C<sub>9</sub>H<sub>18</sub>AgClN<sub>6</sub>S<sub>3</sub> (R3c) by r2SCAN+rVV10 -> shortest N–H bond length 1.01 Å, shortest C–H bond length 1.09 Å, shortest C–N bond length 1.34 Å, shortest C–S bond length 1.70 Å, shortest H–Cl bond length 2.22 Å, shortest Ag–S bond length 2.54 Å
Sr<sub>3</sub>AgBiO<sub>6</sub> (R-3c) by DFT (r2SCAN) -> shortest Bi–O bond length 2.11 Å, shortest Sr–O bond length 2.51 Å, shortest Ag–O bond length 2.53 Å
CuPdSe (C2/m) by DFT (r2SCAN) -> shortest Cu–Se bond length 2.38 Å, shortest Pd–Se bond length 2.59 Å
LuCdSn (I4/mmm) by DFT (r2SCAN) -> shortest Lu–Sn bond length 3.02 Å, nearest-neighbour Cd–Cd distance 3.05 Å
Ca<sub>9</sub>In<sub>4</sub>H (I4/m) by DFT (r2SCAN) -> shortest Ca–H bond length 2.60 Å, shortest Ca–In bond length 3.18 Å
AgCuMnCl6 (P-31c) by r2SCAN+U -> shortest Cu–Cl bond length 2.39 Å, shortest Mn–Cl bond length 2.49 Å, shortest Ag–Cl bond length 2.68 Å
CsTlAg<sub>2</sub>F<sub>6</sub> (R3) by DFT (r2SCAN) -> shortest Tl–F bond length 2.18 Å, shortest Ag–F bond length 2.38 Å, shortest Cs–F bond length 2.92 Å
C4H12AgNSe5 (Cc) by r2SCAN+rVV10 -> shortest C–H bond length 1.09 Å, shortest C–N bond length 1.49 Å, nearest-neighbour Se–Se distance 2.34 Å, shortest Ag–Se bond length 2.63 Å
Lu<sub>2</sub>NBr<sub>3</sub> (C2/m) by r2SCAN+rVV10 -> shortest Lu–N bond length 2.18 Å, shortest Lu–Br bond length 2.81 Å
V<sub>6</sub>SnP (Pm-3) by DFT (r2SCAN) -> nearest-neighbour V–V distance 2.24 Å, shortest V–P bond length 2.64 Å, shortest V–Sn bond length 2.70 Å
TiNiRuAl (F-43m) by DFT (r2SCAN) -> shortest Ni–Al bond length 2.58 Å, shortest Ti–Ni bond length 2.58 Å, shortest Ti–Ru bond length 2.58 Å
Mn<sub>6</sub>ZnP<sub>4</sub> (P-6m2) by DFT (r2SCAN) -> shortest Mn–P bond length 2.31 Å, shortest Zn–P bond length 2.76 Å
VCo<sub>3</sub>In<sub>2</sub> (P4/mmm) by DFT (r2SCAN) -> shortest V–Co bond length 2.49 Å, shortest Co–In bond length 2.68 Å
Tl3In2Br6 (C2/m) by r2SCAN+rVV10 -> shortest In–Br bond length 2.84 Å, shortest Tl–Br bond length 3.12 Å
Sc<sub>6</sub>PdSe<sub>2</sub> (Pnma) by DFT (r2SCAN) -> shortest Sc–Pd bond length 2.70 Å, shortest Sc–Se bond length 2.72 Å
WNi3Rh2 (Cmmm) by DFT (r2SCAN) -> shortest Ni–Rh bond length 2.55 Å, shortest W–Rh bond length 2.55 Å, nearest-neighbour Ni–Ni distance 2.59 Å
AgLa$_3$N$_3$ (P4/mmm) by DFT (r2SCAN) -> shortest Ag–N bond length 2.12 Å, shortest La–N bond length 2.48 Å
Ca2FeNi3P4 (P-4m2) by DFT (r2SCAN) -> shortest Ni–P bond length 2.25 Å, shortest Fe–P bond length 2.34 Å, shortest Ca–P bond length 3.01 Å
Nb<sub>6</sub>Mo<sub>5</sub>Rh (Immm) by DFT (r2SCAN) -> shortest Nb–Mo bond length 2.77 Å, shortest Nb–Rh bond length 2.79 Å
Rb<sub>3</sub>Mg<sub>2</sub>NpSe<sub>6</sub> (C2/m) by r2SCAN+rVV10 -> shortest Np–Se bond length 2.77 Å, shortest Mg–Se bond length 2.79 Å, shortest Rb–Se bond length 3.38 Å
LaYSc (P4/nmm) by DFT (r2SCAN) -> nearest-neighbour Sc–Sc distance 3.10 Å, shortest Y–Sc bond length 3.40 Å, shortest La–Y bond length 3.73 Å
Rb(H<sub>2</sub>Se)(SeH) (Cmc2<sub>1</sub>) by r2SCAN+rVV10 -> shortest H–Se bond length 1.48 Å, shortest Rb–Se bond length 3.52 Å
Li<sub>2</sub>CaTiO<sub>4</sub> (I-42m) by DFT (r2SCAN) -> shortest Ti–O bond length 1.82 Å, shortest Li–O bond length 1.97 Å, shortest Ca–O bond length 2.36 Å
NbV<sub>2</sub>Al<sub>2</sub> (C2/m) by DFT (r2SCAN) -> nearest-neighbour V–V distance 2.57 Å, shortest Nb–V bond length 2.63 Å, shortest V–Al bond length 2.70 Å
Li10N3Cl (P-6m2) by DFT (r2SCAN) -> shortest Li–N bond length 1.91 Å, shortest Li–Cl bond length 2.84 Å
Na<sub>4</sub>CdU<sub>3</sub>N<sub>8</sub> (R-3m) by DFT (r2SCAN) -> shortest U–N bond length 2.17 Å, shortest Cd–N bond length 2.45 Å, shortest Na–N bond length 2.49 Å
Eu<sub>2</sub>ZnN<sub>2</sub> (I4/mmm) by DFT (r2SCAN) -> shortest Zn–N bond length 1.88 Å, shortest Eu–N bond length 2.40 Å
Ba<sub>5</sub>Ti<sub>4</sub>TaO<sub>15</sub> (Cmmm) by r2SCAN+U -> shortest Ti–O bond length 1.91 Å, shortest Ta–O bond length 1.98 Å, shortest Ba–O bond length 2.77 Å
Rb<sub>2</sub>FePu<sub>3</sub>O<sub>12</sub> (C2/m) by r2SCAN+U -> shortest Pu–O bond length 1.88 Å, shortest Fe–O bond length 1.96 Å, shortest Rb–O bond length 3.26 Å
Rb2KInF6 (Fm-3m) by DFT (r2SCAN) -> shortest In–F bond length 2.07 Å, shortest K–F bond length 2.49 Å, shortest Rb–F bond length 3.23 Å
Na<sub>3</sub>SbO<sub>3</sub> (I-43m) by DFT (r2SCAN) -> shortest Sb–O bond length 1.96 Å, shortest Na–O bond length 2.38 Å
Ba<sub>4</sub>Au<sub>5</sub>Ge<sub>3</sub> (Cm) by DFT (r2SCAN) -> shortest Au–Ge bond length 2.57 Å, nearest-neighbour Au–Au distance 2.84 Å, shortest Ba–Au bond length 3.24 Å